1. bare Mo(110) surface, reaction C3H10NSi* → CH3* + C2H7NSi* at a full inhibitor layer of hexamethyldisilazane (bound by SiMe3(NHSiMe3) → SiC3H10N* + SiC3H9*; 1.3 per nm²), 1.54 nm² of surface per supercell: r2SCAN+rVV10 transition-state Bader charge of the reacting Mo atom 0.07 e, transition-state Bader charge of the reacting Si atom 2.56 e, transition-state Bader charge of the reacting C atom -0.71 e